Calculated properties

Q: What does r2SCAN+rVV10 give for Sr(SCN)2 (strontium thiocyanate) (No. 15)?
A: The energy of formation is -0.58 eV per atom.

Q: What does r2SCAN+rVV10 give for AgHg2AlTe4 (No. 121)?
A: The energy of formation is -0.28 eV per atom.

Q: What does DFT-r2SCAN give for Ti6O (P-31c)?
A: The energy of formation is -0.89 eV per atom.

Q: What does r2SCAN+rVV10 give for Rb4P2Se9 (No. 15)?
A: The energy of formation is -0.80 eV per atom.

Q: What does DFT-r2SCAN give for SrNi3Ga2 (No. 191)?
A: The energy of formation is -0.39 eV per atom.

Task: estimate the DFT-r2SCAN result for CaCu4In (No. 216).
Answer: energy of formation -0.19 eV per atom

Task: estimate the DFT-r2SCAN result for La4O4Se3 (Amm2).
Answer: energy of formation -3.13 eV per atom

Q: What does r2SCAN+rVV10 give for ZrPdSn (F-43m)?
A: The energy of formation is -0.87 eV per atom.

Task: estimate the DFT-r2SCAN result for KLiSO4 (Pna21).
Answer: energy of formation -2.05 eV per atom

Q: What does DFT-r2SCAN give for HfMoO4 (No. 65)?
A: The energy of formation is -2.83 eV per atom.

Q: What does r2SCAN+rVV10 give for (NO2)TaF6 (No. 65)?
A: The energy of formation is -2.38 eV per atom.

Task: estimate the DFT-r2SCAN result for HgGa2Se3 (No. 11).
Answer: energy of formation -0.53 eV per atom

Q: What does DFT-r2SCAN give for Gd6NiTe2 (P-62m)?
A: The energy of formation is -0.79 eV per atom.

Q: What does DFT-r2SCAN give for Mn2CrSbO6 (P21/c)?
A: The energy of formation is -1.94 eV per atom.

Q: What does revTPSS give for PtAg7 (No. 225)?
A: The energy of formation is -0.02 eV per atom.

Task: estimate the DFT-r2SCAN result for YbAgGe (No. 189).
Answer: energy of formation -0.57 eV per atom

Task: estimate the vdW-DF-cx result for LiSrAs (Pnma).
Answer: energy of formation -1.08 eV per atom

Q: What does DFT-r2SCAN give for alpha-quartz-type beryllium difluoride?
A: The energy of formation is -3.50 eV per atom.
In the lab, it shows a formation enthalpy of -1013.8 kJ/mol (quartz type, 298 K).

Q: What does DFT-r2SCAN give for Ba3Lu2O6 (I4/mmm)?
A: The energy of formation is -3.27 eV per atom.

Task: estimate the r2SCAN+rVV10 result for DyInO3 (Pnma).
Answer: energy of formation -2.91 eV per atom

Task: estimate the DFT-r2SCAN result for CuIn5Se8 (No. 111).
Answer: energy of formation -0.66 eV per atom

Task: estimate the DFT-r2SCAN result for BaMg4Si2 (No. 65).
Answer: energy of formation -0.27 eV per atom

Task: estimate the DFT-r2SCAN result for Hf8C3N4 (No. 12).
Answer: energy of formation -1.50 eV per atom

Q: What does DFT-r2SCAN give for BaAg4Ge2 (No. 65)?
A: The energy of formation is -0.22 eV per atom.